Simulation summary

Ga3ZnTi2 [Cmmm] (-1% uniaxial strain along [100]) was studied in DFT (r2SCAN), where its DOS near E_F (about ±0.2 eV) equals 0.400 states/eV per atom, its E_strain equals 0.866 meV/atom and its longitudinal stress in uniaxial tension (+) or compression (−) equals -1.804 GPa. Co2Pt5Zr [I4/mmm] (spins alternating (001) planes) was studied in hybrid DFT (HSE06), where its volume equals 15 A^3/atom. PbBaCl4 [P4/mmm] was studied in DFT (r2SCAN), where its θ_D^el equals 178.4 K. Within DFT (r2SCAN), Mo3HfN4 [C2/m] (-3% uniaxial strain along [001]) is found to have a calculated band-gap energy of 0.0 eV.